When Co migration by the vacancy mechanism in W (Pm-3n) (on W's site, paired with a vacancy of W) is calculated with r2SCAN (remark: not checked against measurements), the migration barrier Em (∥ [001]) is 3.03 eV, the upper bound on the migration barrier for three-dimensional diffusion is 3.06 eV, the maximum saddle-point energy of the dopant-moving jumps, with the lowest dopant–vacancy pair as zero is 2.36 eV and the solute–vacancy binding energy (positive = attractive) is 0.14 eV.
We ran a collision-limit estimate on ωB97M(2)//PBE0-D3(BJ) on the gas-phase reaction SnH3(OH) → SnH3 + OH (remark: not checked against measurements) and found that its upper limit of log10 k∞ (k∞ in s⁻¹) at 200 °C is -25.1, its upper limit of log10 k∞ (k∞ in s⁻¹) at 300 °C is -17.8 and its upper limit of log10 k∞ (k∞ in s⁻¹) at 400 °C is -12.6.
When an O atom (bonded to 1 In, 2 Ga and 1 Zn at 1.93 to 2.35 Å) in amorphous mixed oxide of indium, gallium and zinc in the atomic proportions 2:2:1 (undefected host, quenched structure no. 1) is calculated with LAK on r2SCAN geometries (remark: such values missed their lab check; a learned potential made the glass), the ¹⁷O quadrupole coupling constant (C_Q) is 4.39 MHz.
We ran HSE06 on r2SCAN geometries on a Ga atom (bonded to 4 O; to 5 O without the defect; 3.59 Å from the defect) at an O vacancy holding one H (charge +1; as H on metal; the missing O was bonded to 3 In and 1 Zn; nearest metals Zn at 2.1 Å, In at 2.1 Å, In at 2.6 Å, In at 2.8 Å and Ga at 3.0 Å) in non-crystalline InGaZnO4 (remark: such values missed their lab check; a learned potential made the glass; the structure isn't a minimum in HSE06) and found that its quadrupole interaction constant C_Q of the ⁷¹Ga nucleus is -31.7 MHz.
When a complex of F replacing O and a vacant O site in HfZrO4 (Pc, No. 7) (polar orthorhombic phase, Hf and Zr in alternate (001) planes, charge 0, spin 1/2, on the O site with 2 Hf and 1 Zr at a mean 2.11 Å and the O site with 2 Hf and 2 Zr at a mean 2.19 Å, about C1 symmetry, nucleus: F with 2 Hf at 2.19 to 2.28 Å, 1 Zr at 2.31 Å and 1 O at 2.50 Å, part of the defect, 5.12 Å from the atom with the most spin) is calculated with r2SCAN on HSE06 geometries (remark: in a test radical the isotropic part was over 25% off the all-electron value), the ¹⁹F isotropic hfc constant is 9.60 MHz and the axial component b of the fluorine-19 hyperfine interaction (A∥ = a_iso + 2b) is 2.34 MHz.
When a Ga atom (bonded to 5 O; 3.11 Å from the defect) at an O vacancy holding two H (charge 0; as two H on metals; the missing O was bonded to 1 In and 2 Ga; nearest metals Ga at 1.8 Å, In at 2.1 Å, Ga at 2.5 Å, Zn at 3.3 Å and Ga at 3.4 Å) in amorphous mixed oxide of indium, gallium and zinc in the atomic proportions 2:3:1 is calculated with r2SCAN (remark: not checked against measurements; a learned potential made the glass; with the core hole its sign may differ), the initial-state Ga 1s core-level binding energy shift relative to the Ga average in the defect-free film is -0.41 eV and the change in the atom's initial-state Ga 1s binding energy on introducing the defect is -0.07 eV.
We ran r2SCAN on r2SCAN+rVV10 geometries on a C atom (in C6H16HfN2; bonded to 3 H and N; C-N 1.45 Å) of the adsorbed product of the step O-H* + O-Hf(NEtMe)3* → (O)2Hf(NEtMe)2* + HNEtMe (earlier: Hf(NEtMe)4 binds at O-H and loses NEtMe as HNEtMe) on hydroxyl-covered monoclinic HfO2(-111) with OH densities of 2.3 nm⁻² (terminal) and 2.3 nm⁻² (bridging) (areal coverage of 0.76 per square nanometer) (remark: the product may have lower forms) and found that its atoms-in-molecules (AIM) charge on C in the ground state is 0.40 e, its Bader charge on C in the core-hole state, including the charge of the hole is -0.74 e and its gain in QTAIM electron population of the adsorbate due to the core hole (exaggerates the charge transfer) is 0.16.
When the etch step (*Ge)2(*GeH)SiH + Cl2(g) → (*Ge)2SiHCl + *GeHCl (Cl2 breaking the Si-Ge dimer bond) on Si0.5Ge0.5(100)-(2×1), with one H on each dimer atom (reactant-state bonds at one Si centre: r(Si–H) = 1.49 Å, r(Si–Ge) = 2.38/2.39/2.44 Å, cell area = 1.22 nm²) is calculated with RPBE//r2SCAN+rVV10 (remark: not checked against measurements; one random arrangement of the alloy), the pre-reaction adsorption energy, negative for a bound state is 0.10 eV, the reaction energy ΔEr from the isolated reactants to the product is -2.33 eV and the minimum ΔE_rxn over the sites sampled (separated reactants → product) is -2.51 eV.